Simulation summary

With vdW-DF, we obtain for orthorhombic ordered Ta0.5Nb0.5MoAl6 (space group Pmmm) (uniaxially strained by -3.6% along [100], zero transverse strain) a near-Fermi-level density of states (DOS, window half-width ≈ 0.4 eV) of 0.348 states/eV per atom. With DFT-r2SCAN, we obtain for hexagonal W5Ge3 (space group P63/mcm) (under biaxial strain of +1% in the (10-10) plane) a near-Fermi-level density of states (DOS, window half-width ≈ 0.4 eV) of 0.659 states/eV per atom. Calculations on tetragonal Be12Ta (space group I4/mmm) (under biaxial strain of +4.5% in the (100) plane) with DFT-PBEsol yield a near-Fermi-level density of states (DOS, window half-width ≈ 0.4 eV) of 0.200 states/eV per atom and a mean in-plane normal stress in the tension-positive convention of 13.80 GPa. With MS2, we obtain for orthorhombic La4Mn3FeSi4 (space group Pmm2) (remark: doubtful) a near-Fermi-level density of states (DOS, window half-width ≈ 0.4 eV) of 0.639 states/eV per atom, a DOS spin polarization near EF of -38.32 % and a highest spin magnetic moment among all atomic sites of 2.681 μB.